Within r²SCAN+rVV10, Pm-3m TiIr3(111) on Pm-3m HoTl(111) is found to have a separation work of 3.47 J m-2, a shortest interatomic distance across the interface of 2.81 Å and a contact potential across the interface of 1.05 eV. a face-centered cubic platinum(100)/t-ZrO2(001) junction, lattice match 2 was studied in r²SCAN+rVV10, where its shortest interatomic distance across the interface equals 2.01 Å and its interfacial dipole equals 0.539 eV. a rhombohedral RbLuO2(0001)/cubic barium stannate (110) junction was studied in r²SCAN+rVV10, where its separation work equals 0.562 J m-2, its shortest interatomic distance across the interface equals 2.80 Å and its interfacial dipole equals -3.04 eV. Within r²SCAN+rVV10 with HSE06 band edges, monoclinic gallium telluride (20-1) on top of cubic zinc telluride (100) is found to have a valence band discontinuity ΔEv (positive if higher in the film) of -0.438 eV and a conduction band discontinuity ΔEc (positive if higher in the film) of -0.821 eV. Within r²SCAN+rVV10 with HSE06 band edges, a hexagonal Ta5N6(0001) contact to trigonal lanthanum oxide (0001) (remark: this method failed a lab check: a barrier's change between two metals on one substrate) is found to have an n-SBH of 1.07 eV and a p-SBH of 4.21 eV. Ag(001) on MgCO3(10−14) (calcite structure) was studied in r²SCAN+rVV10 (remark: this method failed a lab check: a work of adhesion's change between two substrates), where its ideal work of separation (W_sep) equals 0.470 J m-2, its work of adhesion Wad (at most 2γ_metal) equals 0.472 J m-2 and its contact angle equals 129 deg. Within r²SCAN+rVV10, a cubic cobalt monosilicide (100)/tetragonal calcium hydride chloride (001) junction (remark: this method failed a lab check: work of separation) is found to have a separation work of 0.344 J m-2. Within r²SCAN+rVV10, Fm-3m Al(100) on Cmc21 Mg2PN3(100) is found to have a shortest interatomic distance across the interface of 1.94 Å and an interfacial dipole of 2.44 eV. Within r2SCAN, K3AlO3 [#12] is found to have a B0 of 46 GPa. bixbyite lutetium oxide (110) on top of cubic hafnium oxide (110) was studied in r²SCAN+rVV10 with HSE06 band edges, where its valence band discontinuity ΔEv (positive if higher in the film) equals -0.395 eV and its conduction band discontinuity ΔEc (positive if higher in the film) equals -0.111 eV. P-3m1 BaMg2As2(10-11) on Pmn21 Te2SO7(010) was studied in r²SCAN+rVV10 with HSE06 band edges, where its valence band discontinuity ΔEv (positive if higher in the film) equals 4.19 eV and its conduction band discontinuity ΔEc (positive if higher in the film) equals 0.937 eV. Within r²SCAN+rVV10 with HSE06 band edges, a CdI2-type palladium ditelluride (0001) contact to hexagonal BaAgSb(0001) (remark: this method failed a lab check: a barrier's change between two metals on one substrate) is found to have an n-SBH of 0.848 eV and a p-SBH of -0.493 eV. a silicon/Ge0.71875Si0.28125 heterostructure grown on Si0.5Ge0.5(001) was studied in HSE06 + SOC, where its conduction band discontinuity ΔEc (positive if higher in the second layer) equals 0.572 eV, its valence band discontinuity ΔEv (positive if higher in the first layer) equals -0.495 eV, its calculated energy gap of the first layer equals 0.793 eV and its calculated energy gap of the second layer equals 0.870 eV. Within r²SCAN+rVV10, Pm-3m PdCu3(111) on R-3m Ba3As2O8(0001) (remark: this method failed a lab check: work of separation) is found to have a separation work of 0.516 J m-2. Within r2SCAN, luzonite Ga3AlAs4 is found to have a B0 of 73 GPa. Within r²SCAN+rVV10, a tetragonal scandium phosphate (110)/cubic strontium titanate (100) junction is found to have a separation work of 0.756 J m-2, a shortest interatomic distance across the interface of 2.04 Å and an interfacial dipole of 1.08 eV. a rhombohedral PdCoO2(01-12)/cubic ScNiSb(110) junction was studied in r²SCAN+rVV10, where its shortest interatomic distance across the interface equals 2.00 Å and its interfacial dipole equals 1.03 eV. Within r²SCAN with hybrid band edges, gallium nitride with an amorphous Al0.7Sn0.3O1.65 overlayer (remark: a learned potential made the glass) is found to have a valence band offset (barrier for holes) of 1.58 eV. Within r²SCAN+rVV10, a CsCl-type VTc(100)/tetragonal silver aluminum sulfide (101) junction (remark: this method failed a lab check: work of separation) is found to have a separation work of 2.73 J m-2. Fm-3m Na2Te(110) on F-43m LiAlGe(110) was studied in r²SCAN+rVV10 with HSE06 band edges, where its valence band discontinuity ΔEv (positive if higher in the film) equals -1.91 eV and its conduction band discontinuity ΔEc (positive if higher in the film) equals 0.487 eV. an orthorhombic Ti3B4(001)/cubic cadmium selenide (110) junction was studied in r²SCAN+rVV10, where its shortest interatomic distance across the interface equals 2.61 Å and its interfacial dipole equals -0.688 eV. Within r²SCAN+rVV10 with HSE06 band edges, hexagonal beryllium oxide (11-20) on top of monoclinic bismuth dioxide (001) is found to have a valence band discontinuity ΔEv (positive if higher in the film) of -0.335 eV and a conduction band discontinuity ΔEc (positive if higher in the film) of 6.95 eV. Pt3Mg deposited on amorphous silica was studied in r2SCAN (remark: a learned potential made the glass), where its effective work function (EWF) equals 4.02 eV, its workfunction of the detached gate metal equals 3.98 eV and its unrelaxed W_sep equals 0.837 J m-2. a cubic MgAg(111)/hexagonal tantalum diboride (0001) junction was studied in r²SCAN+rVV10, where its separation work equals 2.92 J m-2, its shortest interatomic distance across the interface equals 2.67 Å and its contact potential across the interface equals -1.00 eV.